## TaNbMo2 (space group Pmmm), -1% biaxial strain in the (010) plane
r2SCAN meta-GGA results
electronic density of states near the Fermi level (within about 0.2 eV): 0.657 states/eV per atom
average Fermi velocity: 6.967 10⁵ m/s
E_strained − E_unstrained: 3.147 meV per atom
average in-plane stress (tensile positive): -3.062 GPa

## Au3AsS4 (space group I-42m)
TASK results
electronic density of states near the Fermi level (within about 0.2 eV): 0.061 states/eV per atom

## SrCaPd2Cd4Si2 (space group C2)
DFT (PBEsol) results
electronic density of states near the Fermi level (within about 0.2 eV): 0.507 states/eV per atom

## HfFeIr6 (space group Fm-3m)
MS1 results
remark: not the ground state
electronic density of states near the Fermi level (within about 0.2 eV): 1.011 states/eV per atom
spin polarisation of the electronic states near the Fermi level: 36.39 %
largest single-site spin moment (m_max): 3.291 Bohr magnetons

## VIr4Si5 (space group P3m1)
DFT (PBEsol) results
electronic density of states near the Fermi level (within about 0.2 eV): 0.446 states/eV per atom

## Lu2GeSe (space group R-3m), lattice fixed to that of Lu2SiSe
r2SCAN meta-GGA results
electronic density of states near the Fermi level (within about 0.2 eV): 0.143 states/eV per atom
G_VRH: 51.97 GPa
polycrystalline Young's modulus (Hill): 126.9 GPa
elastic stiffness coefficient c11: 138.7 GPa
elastic stiffness coefficient c12: 41.91 GPa
elastic stiffness coefficient c13: 46.09 GPa

## Ti2WS4Se2 (space group Cm)
r2SCAN+D3(BJ) results
electronic density of states near the Fermi level (within about 0.2 eV): 0.447 states/eV per atom

## Cr2Pd3Pt5 (space group Pm), spin polarisation off
HSE12s results
electronic density of states near the Fermi level (within about 0.2 eV): 0.663 states/eV per atom
total energy with respect to the ferromagnetically initialized calculation: 2826 meV per Cr atom